compound  system  functional  median group velocity vg of the heat carriers in the most thermally resistive direction [km s⁻¹]  median lifetime of heat-carrying phonons along the direction of lowest thermal conductivity [ps]
Gd2S3-type yttrium(III) oxide  at a temperature of 300 K  DFT-r2SCAN  1.9  2.7